DFT results

Formula, System, Functional, Remark, Hf–Cl separation at the saddle point for the bond that breaks [angstrom], Lower bound on the saddle-point imaginary frequency [cm-1], ZPE contribution to the energy of the transition state measured from the separated reactants [eV]
clean platinum (111) surface, "reaction HfCl4 → HfCl3* + Cl*, cell footprint 1.07 nm²", r²SCAN+rVV10, its electronic state is in doubt, 3.19, 62, 0.00